Formula & Case & Theory & Remark & Result \\
\hline
the reaction CHCHCCHO* + O* → CHCHCCO* + OH* on Rh(100) & - & harmonic transition-state theory on r2SCAN+rVV10//rev-vdW-DF2 & the same calculation in rev-vdW-DF2 missed its lab check on barriers & lg(k$_f$/s⁻¹) at 200 °C, site-normalised, unit coverages -4.1; lg(k$_f$/s⁻¹) at 300 °C, site-normalised, unit coverages -1.1; lg(k$_f$/s⁻¹) at 400 °C, site-normalised, unit coverages 1.0; log₁₀(k_−1/s⁻¹), reverse step, per site with θ = 1 for each reacting adsorbate, T = 300 °C 0.4 \\
the reaction IrO3* → IrO2* + O* on Ir(100) & - & harmonic transition-state theory on optB88-vdW//rev-vdW-DF2 & the same calculation in rev-vdW-DF2 missed its lab check on barriers; no saddle, as the path falls straight to the products & log10 k$_{fwd}$ (s⁻¹) at 200 °C 12.3; log10 k$_{fwd}$ (s⁻¹) at 300 °C 12.3; log10 k$_{fwd}$ (s⁻¹) at 400 °C 12.4; log₁₀(k_−1/s⁻¹), reverse step, per site with θ = 1 for each reacting adsorbate, T = 300 °C 3.0 \\
the reaction CNH2* → CNH* + H* on Al/Cu-terminated η2-CuAl(001) (axes b < c < a) & - & harmonic transition-state theory on r2SCAN+rVV10//rev-vdW-DF2 & the same calculation in rev-vdW-DF2 missed its lab check on barriers & log10 k$_{fwd}$ (s⁻¹) at 200 °C 0.7; log10 k$_{fwd}$ (s⁻¹) at 300 °C 2.9; log10 k$_{fwd}$ (s⁻¹) at 400 °C 4.4; log₁₀(k_−1/s⁻¹), reverse step, per site with θ = 1 for each reacting adsorbate, T = 300 °C 2.4 \\
the reaction MoH2(EtCp)2* + O* → MoH2(cyclo[C(CHCH3)CHCHCHCH])(EtCp)* + OH* on Mo(110) precovered with 9.1 O per nm² & 1.75 nm² cell & harmonic transition-state theory on RPBE//rev-vdW-DF2 & an adsorbate's ring lies on the surface, and has nearly left its metal; a lower minimum lies just before the saddle; may be too fast, as any rise to the separated fragments isn't counted & lg(k$_f$/s⁻¹) at 200 °C, site-normalised, unit coverages -5.7; lg(k$_f$/s⁻¹) at 300 °C, site-normalised, unit coverages -2.7; lg(k$_f$/s⁻¹) at 400 °C, site-normalised, unit coverages -0.6 \\
decomposition of surface-bound CH$_3$CH$_2$I to surface-bound CH$_2$CH$_2$I and H on Ru(0001) with 9.8 coadsorbed O atoms per nm² & 1.02 nm² surface supercell & harmonic transition-state theory on RPBE//rev-vdW-DF2 & the barrier may be too high, as the path starts above the reactants' lowest state & log10 k$_{fwd}$ (s⁻¹) at 200 °C -4.5; log10 k$_{fwd}$ (s⁻¹) at 300 °C -1.7; log10 k$_{fwd}$ (s⁻¹) at 400 °C 0.3; log₁₀(k_−1/s⁻¹), reverse step, per site with θ = 1 for each reacting adsorbate, T = 300 °C 9.0 \\
reaction cyclo[C(CH$_3$)CH$_2$CH$_2$CH$_2$CH$_2$]* → cyclo[C(CH$_3$)CH$_2$CH$_2$CH$_2$CH]* + H* on Al-terminated D023-ZrAl$_3$(110) & - & harmonic transition-state theory on rev-vdW-DF2 & this method missed its lab check on barriers & log10 k$_{fwd}$ (s⁻¹) at 200 °C 3.2; log10 k$_{fwd}$ (s⁻¹) at 300 °C 5.0; log10 k$_{fwd}$ (s⁻¹) at 400 °C 6.2; log₁₀(k_−1/s⁻¹), reverse step, per site with θ = 1 for each reacting adsorbate, T = 300 °C 4.7 \\